First-principles data

tetragonal RbNbAsO5Cl [P4/nmm, no. 129], (100) surface plane, film 6.7 angstroms in thickness / r2SCAN / surface energy γ: 0.42 J m-2
tetragonal MgCu2Zn4 [I4/mmm, no. 139], (101) surface plane, film 7.7 angstroms in thickness / r2SCAN / mean density of states in a window of roughly ±0.2 eV centred on E_F: 0.350 states/eV per atom
orthorhombic V6WMo [Amm2, no. 38] / OFR2 / mean density of states in a window of roughly ±0.4 eV centred on E_F: 1.292 states/eV per atom
Zr2TiSe6 [P-3m1], V substituting for Zr, 1 in 8 / r²SCAN+D3(BJ) / a: 3.685 Å / lattice constant c: 18.23 Å / average bond length at the dopant site (6 nearest neighbors): 2.568 Å / ΔV_atom/V_atom: -2.024 %
cubic YScIrNi [F-43m, no. 216], neutral Ni antisite on the Ir site, 32 atoms/cell / GAM / mean density of states in a window of roughly ±0.4 eV centred on E_F: 0.642 states/eV per atom
orthorhombic VS [Pnma, no. 62], (110) surface plane, film 8.3 angstroms in thickness / PBEsol / mean density of states in a window of roughly ±0.2 eV centred on E_F: 0.920 states/eV per atom
triclinic Mo2RuTe4 [P-1, no. 2], (001) surface plane, film 14.1 angstroms in thickness / r2SCAN / computed E_g^dir: 0.337 eV
tetragonal PdAu2In [I-4m2, no. 119], (100) surface plane, film 4.1 angstroms in thickness / PBEsol / surface energy γ: 1.20 J m-2